ωB97M-V//ωB97X-D3(BJ) predicts that SiH(OCH3)3 + H2 → SiH2(OCH3)2 + CH3OH (gas-phase protonolysis) has an enthalpy change from reactants to products at 298 K of 112.1 kJ mol⁻¹, a ΔrG(100 °C, 1 bar) of 97.3 kJ mol⁻¹, a ΔrG(200 °C, 1 bar) of 93.0 kJ mol⁻¹, a ΔrG(300 °C, 1 bar) of 88.9 kJ mol⁻¹ and a ΔrG(400 °C, 1 bar) of 84.9 kJ mol⁻¹.

r2SCAN-D4//ωB97X-D3(BJ) gives BBr3 + HN(CH3)2 → BBr2N(CH3)2 + HBr (gas-phase protonolysis) an enthalpy change from reactants to products at 298 K of -76.9 kJ mol⁻¹.

r2SCAN-D4//ωB97X-D3(BJ) gives the gas-phase formation of WBr4Cl and BBrCl2 from WBr5 and BCl3 via ligand exchange (remark: not checked against measurements; strong spin-orbit coupling is left out) an enthalpy change from reactants to products at 298 K of 10.6 kJ mol⁻¹.

r2SCAN-D4//ωB97X-D3(BJ) gives the gas-phase reaction of WCl5 with CH3C(O)OH to form W(CH3C(O)O)Cl4 by proton transfer and HCl elimination (remark: the same calculation in ωB97M-V missed its lab check on transition metals' reaction enthalpies; strong spin-orbit coupling is left out) an enthalpy change from reactants to products at 298 K of -42.9 kJ mol⁻¹.

PBE0-D3(BJ)//ωB97X-D3(BJ) predicts that BHCl2 + H2 → BH2Cl + HCl (gas-phase protonolysis) has an enthalpy change from reactants to products at 298 K of 79.3 kJ mol⁻¹.

r2SCAN-D4//ωB97X-D3(BJ) predicts that the gas-phase insertion reaction of GeH2 with AlCl3 giving Al(GeH2Cl)Cl2 (remark: the bond is only partly broken in the product) has an enthalpy change from reactants to products at 298 K of -135.4 kJ mol⁻¹.

CCSD(T)//ωB97X-D3(BJ) predicts that the gas-phase ligand exchange NiHCl + SiH4 → NiH2 + SiH3Cl (remark: not checked against measurements; a large T1 diagnostic; a ground state's spin is unsure) has an enthalpy change from reactants to products at 298 K of 70.1 kJ mol⁻¹.

PW6B95-D3(BJ)//ωB97X-D3(BJ) predicts that the homogeneous gas-phase ligand exchange Ti(N(CH3)2)4 + SiH2I2 → Ti(N(CH3)2)3I + SiH2IN(CH3)2 (remark: not checked against measurements) has an enthalpy change from reactants to products at 298 K of -101.2 kJ mol⁻¹.

PW6B95-D3(BJ)//ωB97X-D3(BJ) gives the gas-phase protolysis TiH2CpCl + H2 → TiH3Cp + HCl (remark: the same calculation in ωB97M-V missed its lab check on transition metals' reaction enthalpies) an enthalpy change from reactants to products at 298 K of 208.7 kJ mol⁻¹.

PBE0-D3(BJ)//ωB97X-D3(BJ) gives the gas-phase protolysis Ti(NH2)CpCl2 + NH3 → Ti(NH2)2CpCl + HCl (remark: the same calculation in ωB97M-V missed its lab check on transition metals' reaction enthalpies) an enthalpy change from reactants to products at 298 K of 94.8 kJ mol⁻¹.

PW6B95-D3(BJ)//ωB97X-D3(BJ) predicts that SiHF2CH3 + HF → SiHF3 + CH4 (gas-phase protonolysis) has an enthalpy change from reactants to products at 298 K of -146.3 kJ mol⁻¹.

ωB97M-V//ωB97X-D3(BJ) predicts that the gas-phase protolysis Ni(acac)2 + HN(CH3)2 → Ni(N(CH3)2)(acac) + Hacac (Hacac: acetylacetone (enol), acac: acetylacetonate) (remark: this method missed its lab check on transition metals' reaction enthalpies; a ground state's spin is unsure) has an enthalpy change from reactants to products at 298 K of 116.8 kJ mol⁻¹, a ΔrG(100 °C, 1 bar) of 110.6 kJ mol⁻¹, a ΔrG(200 °C, 1 bar) of 108.8 kJ mol⁻¹, a ΔrG(300 °C, 1 bar) of 106.8 kJ mol⁻¹ and a ΔrG(400 °C, 1 bar) of 104.9 kJ mol⁻¹.

PW6B95-D3(BJ)//ωB97X-D3(BJ) predicts that the gas-phase formation of GeCl3CH3 and Ga(CH3)2Cl from GeCl4 and Ga(CH3)3 via ligand exchange (remark: not checked against measurements) has an enthalpy change from reactants to products at 298 K of -101.8 kJ mol⁻¹.

ωB97M-V//ωB97X-D3(BJ) predicts that the gas-phase protolysis SiH3N(CH3)2 + HN(CH3)2 → SiH2(N(CH3)2)2 + H2 has an enthalpy change from reactants to products at 298 K of -61.2 kJ mol⁻¹, a ΔrG(100 °C, 1 bar) of -40.3 kJ mol⁻¹, a ΔrG(200 °C, 1 bar) of -34.4 kJ mol⁻¹, a ΔrG(300 °C, 1 bar) of -28.7 kJ mol⁻¹ and a ΔrG(400 °C, 1 bar) of -23.2 kJ mol⁻¹.

r2SCAN-D4//ωB97X-D3(BJ) gives the gas-phase protolysis Ni(CH2CHCH2)Cp + CH3CH(CH3)OH → Ni(CH3CH(CH3)O)Cp + CH3CHCH2 (remark: the same calculation in ωB97M-V missed its lab check on transition metals' reaction enthalpies) an enthalpy change from reactants to products at 298 K of 40.3 kJ mol⁻¹.

CCSD(T)//ωB97X-D3(BJ) gives SiH2I2 + (CH3)2NNH2 → SiH2INHN(CH3)2 + HI (gas-phase protonolysis) an enthalpy change from reactants to products at 298 K of 7.0 kJ mol⁻¹.

r2SCAN-D4//ωB97X-D3(BJ) predicts that the gas-phase ligand exchange Rh(acac)(cod) + SiH3N(CH3)2 → Rh(N(CH3)2)(cod) + SiH3OC(CH3)(CHC(CH3)(O)) (acac: acetylacetonate, cod: 1,5-cyclooctadiene) (remark: not checked against measurements) has an enthalpy change from reactants to products at 298 K of 160.8 kJ mol⁻¹.

PW6B95-D3(BJ)//ωB97X-D3(BJ) gives the gas-phase reaction CpTa(CO)4 + PH3 → Ta(PH2)(CO)4 + C5H6 (remark: the same calculation in ωB97M-V missed its lab check on transition metals' reaction enthalpies) an enthalpy change from reactants to products at 298 K of 233.0 kJ mol⁻¹.

PW6B95-D3(BJ)//ωB97X-D3(BJ) predicts that the gas-phase abstraction RhCl3 + GeH3 → RhCl2 + GeH3Cl (remark: the same calculation in ωB97M-V missed its lab check on transition metals' reaction enthalpies; a ground state's spin is unsure) has an enthalpy change from reactants to products at 298 K of -211.5 kJ mol⁻¹.

PBE0-D3(BJ)//ωB97X-D3(BJ) predicts that the gas-phase abstraction Ga(C2H5)3 + Br → Ga(CH3CH)(C2H5)2 + HBr has an enthalpy change from reactants to products at 298 K of 20.2 kJ mol⁻¹.

PBE0-D3(BJ)//ωB97X-D3(BJ) gives the oxidative addition RuCl2(CO)2(g) + CH3CH2I(g) → Ru(C2H5)Cl2I(CO)2(g) (remark: the same calculation in ωB97M-V missed its lab check on transition metals' reaction enthalpies; a species has a lower, rearranged form) an enthalpy change from reactants to products at 298 K of -3.4 kJ mol⁻¹.

PBE0-D3(BJ)//ωB97X-D3(BJ) gives the gas-phase formation of Sn(CH3)Cl and Ga(CH3)2Cl from SnCl2 and Ga(CH3)3 via ligand exchange (remark: not checked against measurements) an enthalpy change from reactants to products at 298 K of 6.4 kJ mol⁻¹.

PBE0-D3(BJ)//ωB97X-D3(BJ) predicts that the gas-phase abstraction Ru(Me-amd)2(CO)2 + CH3 → Ru(CH3NC(CH2)NCH3)(Me-amd)(CO)2 + CH4 (Me-amd: N,N'-dimethylacetamidinate) (remark: the same calculation in ωB97M-V missed its lab check on transition metals' reaction enthalpies) has an enthalpy change from reactants to products at 298 K of -42.9 kJ mol⁻¹.

ωB97M-V//ωB97X-D3(BJ) predicts that the gas-phase oxidative addition of HCl to Cu(acac) to give CuH(acac)Cl (acac: acetylacetonate) (remark: this method missed its lab check on transition metals' reaction enthalpies; a species has a lower, rearranged form; a species is a high-lying triplet, not what would really form) has an enthalpy change from reactants to products at 298 K of 138.6 kJ mol⁻¹, a ΔrG(100 °C, 1 bar) of 182.5 kJ mol⁻¹, a ΔrG(200 °C, 1 bar) of 194.5 kJ mol⁻¹, a ΔrG(300 °C, 1 bar) of 206.4 kJ mol⁻¹ and a ΔrG(400 °C, 1 bar) of 218.1 kJ mol⁻¹.

PBE0-D3(BJ)//ωB97X-D3(BJ) gives the gas-phase insertion reaction of SiF2 with MoI4 giving Mo(SiF2I)I3 (remark: the same calculation in ωB97M-V missed its lab check on transition metals' reaction enthalpies) an enthalpy change from reactants to products at 298 K of -132.1 kJ mol⁻¹.

r2SCAN-D4//ωB97X-D3(BJ) gives the gas-phase ligand exchange Sc(acac)3 + BH3 → ScH(acac)2 + BH2OC(CH3)(CHC(CH3)(O)) (acac: acetylacetonate) (remark: not checked against measurements) an enthalpy change from reactants to products at 298 K of 73.6 kJ mol⁻¹.

CCSD(T)//ωB97X-D3(BJ) predicts that the gas-phase ligand exchange AlF3 + Si(CH3)3(N(CH3)2) → Al(N(CH3)2)F2 + SiF(CH3)3 (remark: not checked against measurements) has an enthalpy change from reactants to products at 298 K of -13.4 kJ mol⁻¹.

PBE0-D3(BJ)//ωB97X-D3(BJ) predicts that the gas-phase protolysis Al(CH3)ClI + HI → AlClI2 + CH4 has an enthalpy change from reactants to products at 298 K of -131.4 kJ mol⁻¹.

PBE0-D3(BJ)//ωB97X-D3(BJ) gives the gas-phase ligand exchange Sc(Me-amd)Cp2 + Si2H6 → ScHCp2 + CH3NC(CH3)N(CH3)SiH2SiH3 (Me-amd: N,N'-dimethylacetamidinate) (remark: not checked against measurements) an enthalpy change from reactants to products at 298 K of 142.3 kJ mol⁻¹.

r2SCAN-D4//ωB97X-D3(BJ) gives the gas-phase protolysis Al(CH3O)(CH3)2 + CH3OH → Al(CH3O)2(CH3) + CH4 an enthalpy change from reactants to products at 298 K of -141.7 kJ mol⁻¹.

r2SCAN-D4//ωB97X-D3(BJ) gives the reaction WOF4 + (CH3)2NNH2 → WO(CH3N(CH3)NH)F3 + HF in the gas phase (remark: the same calculation in ωB97M-V missed its lab check on transition metals' reaction enthalpies) an enthalpy change from reactants to products at 298 K of 5.5 kJ mol⁻¹.

r2SCAN-D4//ωB97X-D3(BJ) predicts that the gas-phase protolysis RhCl3F3 + HCl → RhCl4F2 + HF (remark: the same calculation in ωB97M-V missed its lab check on transition metals' reaction enthalpies; a ground state's spin is unsure; a species has a lower, rearranged form) has an enthalpy change from reactants to products at 298 K of -22.3 kJ mol⁻¹.